{"formula": "KPaUO6", "sg": "Imma", "xc": "HSE06", "calculated Eg [eV]": 3.8}
{"formula": "Cu3O2F2", "sg": "No. 14", "xc": "r²SCAN+U", "largest on-site spin moment (sphere-integrated) [μB]": 0.71, "total energy of the lowest non-AM ordering minus that of the lowest AM ordering [meV per magnetic atom]": -2.2}
{"formula": "Zr6IrZn5", "sg": "No. 65", "case": "193Ir Mössbauer spectrum", "xc": "r2SCAN", "δ(Ir) relative to metallic Ir [mm/s]": 1.87}
{"formula": "CaGa2", "sg": "No. 74", "xc": "r2SCAN", "ε″ (interband, 0.5 eV)": 24, "ε″ (interband, 0.75 eV)": 27, "ε″ (interband, 1 eV)": 31, "ε″ (interband, 1.25 eV)": 26, "ε″ (interband, 1.5 eV)": 27, "ε″ (interband, 2 eV)": 27}